Calculated properties

Compound, Symmetry, Theory, Volume [Å3/atom]
monoclinic Ca3TaO6, C2/m, MACE-MPA-0 (machine-learned potential), 14.1